DFT results

Calculations on an In atom (bonded to 6 O; 3.57 Å from the defect) at interstitial H (charge -1; as a hydroxyl; nearest metals Ga at 2.5 Å, In at 2.6 Å, In at 2.8 Å, In at 2.8 Å and In at 3.1 Å) in low-density a-InGaZnO₄ (ρ = 5.24 g/cm³) with r²SCAN (remark: not checked against measurements; a learned potential made the glass; metals trap two of the electrons, and in HSE06 such forms are almost never as stable as charge +1; without the cell's charged background, about 0.2 eV higher per unit of positive charge; with the core hole its sign may differ) yield an In 1s BE shift (initial state only) vs. mean In BE of the defect-free film of 0.13 eV and an In 1s binding energy shift in the initial-state approximation, relative to the same atom without the defect of 0.20 eV.